First-principles data

Within GGA-PBEsol, CaPb2AuO6 [Cmmm] (wavelength: 633, thickness: 200) is found to have a minimum plasma frequency over polarization directions of 1.19 eV, an energy width ΔE of the transparent range above the lowest plasmon resonance of 0.67 eV, a 633 nm reflectivity of 23 %, a plasmonic quality factor −ε_1/ε_2 at 633 nm of 0.00, a CIELAB lightness of 55 and a redness (a*) of 1.
Cs2Al2O3(O2) [C2/m] was studied in r2SCAN+rVV10, where its volume per atom equals 16.9 Å³ per atom.